Calculated properties

bare Ru(0001), reaction Hf(NEtMe)4 → C12H31HfN4* + H* (by C-H scission; Hf(NEtMe)4 = tetrakis(ethylmethylamido)hafnium) at a full inhibitor layer of pyridine (bound by pyridine → pyridine*; 2.5 per nm²), 1.57 nm² cell / r2SCAN+rVV10 (remark: not checked against measurements; the inhibitors move aside, over an unknown barrier) / transition-state energy referenced to the reactants at infinite separation: 0.06 eV / E_a from the adsorbed state: 0.37 eV / transition-state destabilization by the inhibitor (positive if raised), inhibited minus uninhibited surface at their respective best sites: 3.52 eV / energy of the adsorbed products relative to the separated reactants: -0.39 eV